Task: estimate the r2SCAN result for P on N's site in wurtzite AlN in P63mc (net spin 0 μB at charge +4 and 1 μB at charge +3) (remark: it has rearranged away from the named sites; the same atoms are lower as another defect; an unsure charge correction; one vibration describes it poorly; one charge would lose its carrier to a band; such barriers missed their lab check, and real ones can be far lower).
Answer: classical barrier to hole trapping by the defect in charge state +3, from configuration-coordinate curves 1.12 eV

Task: estimate the HSE06 result for Sn substituting for Ga next to a missing In atom in InGaZnO4 in P2/m, No. 10 (cation-ordered structure, In site coordinated by 6 O, average distance 2.19 Å, total magnetic moment 2 μB for q = 0 and 1 μB for q = -1) (remark: one charge is never the lowest (negative U); the same atoms are lower as another defect; the carrier changes its orbital on the way; from an extrapolated curve; such barriers missed their lab check, and real ones can be far lower).
Answer: height of the crossing point above the initial-state minimum in the configuration coordinate diagram, electron capture at q = 0 0.12 eV and classical barrier to hole trapping by the defect in charge state -1, from configuration-coordinate curves 0.00 eV

Task: estimate the r2SCAN result for interstitial H in Cu2O in Pn-3m (net spin 0 μB at charge +1 and 1 μB at charge 0, in a metastable form at charge +1) (remark: from an extrapolated curve; such barriers missed their lab check, and real ones can be far lower).
Answer: height of the crossing point above the initial-state minimum in the configuration coordinate diagram, electron capture at q = +1 1.31 eV

Q: What does DD-r2SCAN give for an As-on-Ga antisite in CuAu-I ordered In0.5Ga0.5As (spin state with total moment 1 μB for defect charge +1 and 0 μB for defect charge 0) (remark: such barriers missed their lab check, and real ones can be far lower)?
A: The height of the crossing point above the initial-state minimum in the configuration coordinate diagram, electron capture at q = +1 is 0.00 eV, the E_b (Marcus), electron capture, q = +1 is 0.00 eV, the classical barrier to hole trapping by the defect in charge state 0, from configuration-coordinate curves is 0.40 eV and the E_b (Marcus), hole capture, q = 0 is 0.36 eV.

Q: What does HISS give for Cu substituting for Zn next to a missing Zn atom in wurtzite ZnO in P63mc, No. 186 (spin state with total moment 4 μB for defect charge +1 and 3 μB for defect charge 0) (remark: the spin is unsure; from an extrapolated curve; such barriers missed their lab check, and real ones can be far lower)?
A: The height of the crossing point above the initial-state minimum in the configuration coordinate diagram, electron capture at q = +1 is 0.46 eV.

Task: estimate the HISS result for F substituting for N next to S substituting for N in wurtzite GaN (net magnetization 0 μB (q = +3), 1 μB (q = +2), metastable geometry for q = +3) (remark: one charge is never the lowest (negative U); the pair isn't bound at some charges; one vibration describes it poorly; such barriers missed their lab check, and real ones can be far lower).
Answer: classical barrier to hole trapping by the defect in charge state +2, from configuration-coordinate curves 0.23 eV

Q: What does r2SCAN give for As on Zr's site in monoclinic ZrO2 in P21/c (net spin 1 μB at charge 0 and 0 μB at charge -1) (remark: one charge is never the lowest (negative U); such barriers missed their lab check, and real ones can be far lower)?
A: The height of the crossing point above the initial-state minimum in the configuration coordinate diagram, electron capture at q = 0 is 0.75 eV and the E_b (Marcus), electron capture, q = 0 is 1.05 eV.

Q: What does HSE06 give for Ru substituting for In in cubic In2O3 (at the In site with 6 O neighbors (average distance 2.18 Å), spin moment 2 μB in the +1 charge state and 1 μB in the 0 charge state) (remark: the carrier changes its orbital on the way; a real capture probably passes through an excited state; such barriers missed their lab check, and real ones can be far lower)?
A: The height of the crossing point above the initial-state minimum in the configuration coordinate diagram, electron capture at q = +1 is 0.12 eV and the E_b (Marcus), electron capture, q = +1 is 0.12 eV.

Q: What does DD-r2SCAN give for a vacancy of Hf next to a vacancy of O in monoclinic HfO2 in P21/c (on the O site with 3 Hf neighbours at a mean 2.08 Å, net spin 2 μB at charge +2 and 1 μB at charge +1) (remark: the host also self-traps holes; from an extrapolated curve; such barriers missed their lab check, and real ones can be far lower)?
A: The classical barrier to hole trapping by the defect in charge state +1, from configuration-coordinate curves is 0.01 eV and the E_b (Marcus), hole capture, q = +1 is 0.02 eV.

Q: What does HSE06 give for Ni substituting for Y in cubic Y2O3 (at the Y site with 6 O neighbors (average distance 2.28 Å), spin moment 0 μB in the +1 charge state and 1 μB in the 0 charge state) (remark: a lower electronic state was found; the host also self-traps holes; such barriers missed their lab check, and real ones can be far lower)?
A: The classical barrier to hole trapping by the defect in charge state 0, from configuration-coordinate curves is 0.02 eV and the E_b (Marcus), hole capture, q = 0 is 0.02 eV.

Q: What does HISS give for As on Si's site next to interstitial H in 4H-SiC in P63mc (on the hexagonal site of Si, net spin 0 μB at charge +2 and 1 μB at charge +1, in a metastable form at charge +1) (remark: one charge is never the lowest (negative U); the pair isn't bound at some charges; one vibration describes it poorly; from an extrapolated curve; such barriers missed their lab check, and real ones can be far lower)?
A: The height of the crossing point above the initial-state minimum in the configuration coordinate diagram, electron capture at q = +2 is 0.03 eV, the E_b (Marcus), electron capture, q = +2 is 0.11 eV and the E_b (Marcus), hole capture, q = +1 is 0.00 eV.

Task: estimate the HISS result for Sr substituting for Hf in ordered Hf0.5Zr0.5O2 in Pc, No. 7 (spin state with total moment 1 μB for defect charge +1 and 0 μB for defect charge 0) (remark: the same atoms are lower as another defect; such barriers missed their lab check, and real ones can be far lower).
Answer: height of the crossing point above the initial-state minimum in the configuration coordinate diagram, electron capture at q = +1 2.50 eV and E_b (Marcus), electron capture, q = +1 2.48 eV